crystal	symmetry	case	functional	result
AlGaScN3	I4mm	-	GW (G0W0 from PBE)	calculated smallest direct gap 1.960 eV
Pb2BiNbO6	P4/mmm	on the lattice of Ba2BiNbO6	PBE	density of states within about 0.2 eV of the Fermi level 0.165 states/eV per atom